Simulation summary

We ran PBE on a two-dimensional crystal of InSe and found that its ionization energy is 5.95 eV.

We ran HSE06@PBE on a sheet of Sb2Se2Te (+1.5% biaxial strain in its plane) (remark: doubtful) and found that its ionization energy is 5.35 eV.

When a two-dimensional crystal of WS2 is calculated with PBEsol, the ionization energy is 5.74 eV.

When a sheet of GaN is calculated with PBEsol, the ionization energy is 5.42 eV.